Calculated properties

3C-SiC in F-43m
functional: r²SCAN
energy relative to the P3m1 structure: -0.08 meV/atom